| Crystal | Space group | Theory | Remark | net spin moment [Bohr magnetons per atom] |
|---|---|---|---|---|
| La4AlN3 | P6_3/mmc | r2SCAN | the magnetic order is undecided | 0.00 |